Compound  Space group  Method  Result
NaUSiO5  C2/c  r²SCAN+U  electron density of states mass 10 m_e; effective density of conduction states at 300 K 8.1e+20 per cm³; distance to the next conduction band of its spin 0.04 eV; hole density of states mass 46 m_e; effective density of valence states at 300 K 7.7e+21 per cm³; distance to the next valence band of its spin 1.02 eV
La$_{4}$GeS$_{3}$  R-3m  r²SCAN+rVV10  permittivity at 633 nm (ε1) 2.9; permittivity at 633 nm (ε2) 5.1
Ti$_{5}$S$_{2}$  C2/c  r2SCAN  mean Bader basin volume (Ti) 13.6 Å³; mean Bader basin volume (S) 19.5 Å³
SnAu$_{9}$Ag$_{2}$  P4/mmm  r2SCAN  mean Bader basin volume (Ag) 15.3 Å³; mean Bader basin volume (Au) 18.6 Å³; mean Bader basin volume (Sn) 17.1 Å³
MgCuKSe$_{2}$  P2/c  r²SCAN+rVV10  electron mass (at 10° from the normal to the bc plane) 0.41 m_e; electron mass (at 10° from c) 0.59 m_e; electron mass (along b) 0.77 m_e
K3LiZr2Te6  C2/m  r²SCAN+rVV10  mean Bader basin volume (K) 22.0 Å³; mean Bader basin volume (Li) 4.3 Å³; mean Bader basin volume (Zr) 15.3 Å³; mean Bader basin volume (Te) 47.5 Å³
Co$_{2}$TaHfH$_{6}$  Amm2  r2SCAN  field gradient Vzz (Hf) 8.89 ×10²¹ V/m²; field gradient's asymmetry (Hf) 0.95; quadrupole coupling size (Hf) 725 MHz; highest NQR line (Hf) 140 MHz; field gradient Vzz (Ta) -3.65 ×10²¹ V/m²; field gradient's asymmetry (Ta) 0.26
Sc6CuAl3  P21/m  r2SCAN  magnetic moment 0.1 μB/atom
BiYCl$_{6}$  C2  r²SCAN+rVV10  electron mass (along b) 4.8 m_e; electron mass (at 6° from a) 5.5 m_e; electron mass (at 6° from the normal to the ab plane) 12 m_e
Al$_{5}$CuTi$_{6}$  Cmmm  r2SCAN  field gradient Vzz (Cu) -4.40 ×10²¹ V/m²; field gradient's asymmetry (Cu) 0.13; quadrupole coupling size (Cu) 23.4 MHz; highest NQR line (Cu) 11.7 MHz
ZnAuCuTi  F-43m  r2SCAN  mean Bader basin volume (Ti) 10.0 Å³; mean Bader basin volume (Cu) 14.4 Å³; mean Bader basin volume (Au) 21.9 Å³; mean Bader basin volume (Zn) 12.6 Å³
C$_{9}$H$_{9}$N$_{3}$O$_{6}$RbS$_{2}$V  P-1  r²SCAN+rVV10  magnetic moment 0.0 μB/atom
In$_{3}$Rh$_{4}$Mn  P4/mmm  r2SCAN  states at the Fermi level per eV per atom of its element (Mn 3d) 0.13; states at the Fermi level per eV per atom of its element (Rh 4d) 0.22; states at the Fermi level per eV per atom of its element (In 5s) 0.013; states at the Fermi level per eV per atom of its element (In 5p) 0.11
Al$_{8}$Sr$_{3}$  Immm  r2SCAN  absorption of a small sphere in water (400 to 700 nm) 14 μm²/μm³; absorption of a small sphere in water (700 to 1350 nm) 5.9 μm²/μm³
AgCa$_{12}$Sr$_{3}$  P4/mmm  r2SCAN  mean Bader charge (Sr) 0.85 e; mean Bader charge (Ca) 0.01 e; mean Bader charge (Ag) -2.71 e
RhMgCuF$_{6}$  P4$_{2}$nm  r²SCAN shifted to the HSE06 gap  calculated onset above band gap 0.03 eV; onset of direct absorption at 10 per μm 1.43 eV; direct absorption at 589 nm 32 per μm; efficiency of an ideal solar cell 0.5 μm thick by direct absorption 30.5 %
Sn$_{3}$Pt$_{4}$Sr$_{2}$Si  P-4m2  r2SCAN  states at Fermi level with spin-orbit coupling 0.42 per eV per atom
Hf2ON2  Cc  r2SCAN  electrons per atom (filled shells, Hf 5d) 1.9; band centre from the valence band top (filled shells, Hf 5d) -3.19 eV; electrons per atom (filled shells, O 2p) 5.0; band centre from the valence band top (filled shells, O 2p) -3.85 eV; electrons per atom (filled shells, N 2p) 4.2; band centre from the valence band top (filled shells, N 2p) -2.01 eV
HfPdF$_{6}$  R-3  HSE06  calculated band gap 4.4 eV
BaCuSe$_{2}$O$_{6}$  Pmn2$_{1}$  r²SCAN shifted to the HSE06 gap  onset of direct absorption at 1 per μm 3.88 eV; calculated onset above band gap 0.46 eV; onset of direct absorption at 10 per μm 4.60 eV; direct absorption at 589 nm 0.00 per μm; efficiency of an ideal solar cell 0.5 μm thick by direct absorption 0.1 %
NaAcRuH6  P3m1  r²SCAN with spin–orbit coupling  valence spin splitting 14 meV; conduction spin splitting 42 meV
Sc2CoNi  P4/mmm  r2SCAN  nearest neighbours (Sc–Co) 2.73 Å; nearest neighbours (Sc–Ni) 2.73 Å
CuPd$_{6}$Sc$_{5}$  Immm  r2SCAN  unscreened plasma energy of free electrons 4.90 eV; least unscreened plasma energy over polarisations 4.81 eV; lowest plasmon 10.60 eV; plasmonic quality −ε1/ε2 at 633 nm 0.48; sunlight absorbed by an opaque piece 37 %; daylight through a 10 nm film 49 %
CaK$_{2}$H$_{4}$  I4/mmm  r2SCAN  nearest neighbours (Ca–H) 2.20 Å; nearest neighbours (K–H) 2.69 Å